{"compound": "Ba2NiUS5", "space_group": "Cmc21", "method": "r2SCAN+rVV10", "volume per atom [Å³/atom]": 25.5}
{"compound": "Fe3Sr8N8", "space_group": "C2/m", "method": "r2SCAN", "ΔE_f [eV/atom]": -0.78}